DFT results

| formula | space group | theory | net magnetic moment [μB/atom] |
|---|---|---|---|
| KBaAs | F-43m, No. 216 | r²SCAN+rVV10 | 0.00 |